## α-Al2O3 (R-3c), Ir on Al's site, net spin 2 μB at charge +2 and 1 μB at charge +1
HISS results
remark: from an extrapolated curve; such barriers missed their lab check, and real ones can be far lower
ΔEb for hole capture, q = +1 (classical, from potential energy curves along the configuration coordinate): 0.04 eV

## beta-Ga2O3, carbon incorporated on the oxygen sublattice, O site with 4 Ga ligands, mean bond length 2.01 Å, net spin moment 1 μB when the charge is -1 and 0 μB when it is -2, metastable geometry at charge -1
DFT (r2SCAN) results
remark: the host also self-traps holes; from an extrapolated curve; such barriers missed their lab check, and real ones can be far lower
ΔEb for hole capture, q = -2 (classical, from potential energy curves along the configuration coordinate): 0.84 eV

## beta-Si3N4 (P63/m), As on N's site, on the N site with 3 Si neighbours at a mean 1.74 Å, net spin 0 μB at charge 0 and 1 μB at charge -1
DD-r2SCAN results
remark: one charge is never the lowest (negative U); from an extrapolated curve; such barriers missed their lab check, and real ones can be far lower
classical barrier for electron capture at charge state 0 (configuration-coordinate diagram): 0.05 eV
non-radiative electron-capture barrier by Marcus theory, starting from charge state 0: 0.07 eV
ΔEb for h⁺ capture (Marcus), initial charge state -1: 2.00 eV

## 4H-SiC, interstitial silicon, spin state with total moment 1 μB for defect charge +1 and 0 μB for defect charge 0
DD-r2SCAN results
remark: a lower state was found; one charge is never the lowest (negative U); such barriers missed their lab check, and real ones can be far lower
classical barrier for electron capture at charge state +1 (configuration-coordinate diagram): 0.96 eV
non-radiative electron-capture barrier by Marcus theory, starting from charge state +1: 0.67 eV
ΔEb for h⁺ capture (Marcus), initial charge state 0: 1.43 eV

## monoclinic HfO2 (P21/c), ruthenium incorporated on the hafnium sublattice, spin state with total moment 1 μB for defect charge -1 and 0 μB for defect charge -2
DFT (r2SCAN) results
remark: such barriers missed their lab check, and real ones can be far lower
classical barrier for electron capture at charge state -1 (configuration-coordinate diagram): 0.04 eV
non-radiative electron-capture barrier by Marcus theory, starting from charge state -1: 0.02 eV

## alpha-GaN, silicon incorporated on the nitrogen sublattice, spin magnetic moments of 1 and 0 μB in charge states +4 and +3, respectively, metastable in charge state +4
DD-r2SCAN results
remark: it has rearranged away from the named sites; one charge is never the lowest (negative U); the same atoms are lower as another defect; an unsure charge correction; from an extrapolated curve; such barriers missed their lab check, and real ones can be far lower
classical barrier for electron capture at charge state +4 (configuration-coordinate diagram): 1.84 eV

## diamond cubic Si (Fd-3m), interstitial calcium atom, spin state with total moment 1 μB for defect charge +1 and 2 μB for defect charge 0
HISS results
remark: the spin is unsure; depends on the cell's size; from an extrapolated curve; such barriers missed their lab check, and real ones can be far lower
classical barrier for electron capture at charge state +1 (configuration-coordinate diagram): 0.01 eV

## zinc-blende InP, indium vacancy, spin state with total moment 2 μB for defect charge -1 and 1 μB for defect charge -2
hybrid DFT (HSE06) results
remark: the same atoms are lower as another defect; the spin is unsure; the carrier changes its orbital on the way; from an extrapolated curve; such barriers missed their lab check, and real ones can be far lower
classical barrier for electron capture at charge state -1 (configuration-coordinate diagram): 0.04 eV
non-radiative electron-capture barrier by Marcus theory, starting from charge state -1: 0.09 eV
ΔEb for h⁺ capture (Marcus), initial charge state -2: 0.09 eV